1. wurtzite GaN in P63mc, vacancy of Ga next to a vacancy of N, charge +3, spin 3/2, about Cs symmetry, nucleus: Ga with 4 N at 1.93 to 1.94 Å, 1.93 Å from the atom with the most spin: r²SCAN on HSE06 geometries (remark: a state with opposed spins is lower; the ground state is unsure; the isotropic part lacks core polarization; in a test radical the isotropic part was over 25% off the all-electron value) isotropic ⁶⁹Ga hyperfine coupling a -40.1 MHz, axial ⁶⁹Ga hyperfine coupling b (A∥ = a + 2b) -0.33 MHz
2. beta-Ga2O3 in C2/m, F on O's site next to a vacancy of Ga, charge +1, spin 3/2, on the Ga site with 4 O at a mean 1.84 Å and the O site with 3 Ga at a mean 1.91 Å, about Cs symmetry, nucleus: Ga with 6 O at 1.91 to 2.12 Å, 4.51 Å from the atom with the most spin: PBEsol on HSE06 geometries (remark: the ground state is unsure; the isotropic part lacks core polarization) isotropic ⁶⁹Ga hyperfine coupling a -26.5 MHz, axial ⁶⁹Ga hyperfine coupling b (A∥ = a + 2b) 0.41 MHz